| formula | case | functional | remark | result |
|---|---|---|---|---|
| zincblende silicon carbide | B–C defect pair (B_{Si}–C_{Si}), 3C polytype, charge state 0, S = 1/2, approximately Cs symmetry | PBEsol on HSE06 geometries | - | total boron spin population 0.03 electrons; total carbon spin population 0.89 electrons; total silicon spin population 0.08 electrons |
| diamond (carbon) | B–Be defect pair (B_{C}–Be_{C}), q = 0, S = 1/2, approximate Cs symmetry | r2SCAN on HSE06 geometries | probably depends on the cell's size | total boron spin population 0.00 electrons; total beryllium spin population 0.07 electrons; total carbon spin population 0.93 electrons |
| h-boron nitride | Be–Si defect pair (Be_{B}–Si_{B}), charge -1, S = 1/2, close to C1 site symmetry, experimental lattice parameters | DD-PBE0 on HSE06 geometries | this charge is never the stable one | total boron spin population 0.11 electrons; total beryllium spin population 0.00 electrons; total nitrogen spin population 0.32 electrons; total silicon spin population 0.57 electrons |
| magnesia | B–Sc defect pair (B_{Mg}–Sc_{Mg}), q = +1, S = 1/2, approximate Cs symmetry | DD-PBE0 on HSE06 geometries | - | total boron spin population 0.67 electrons; total magnesium spin population 0.04 electrons; total oxygen spin population 0.29 electrons; total scandium spin population 0.00 electrons |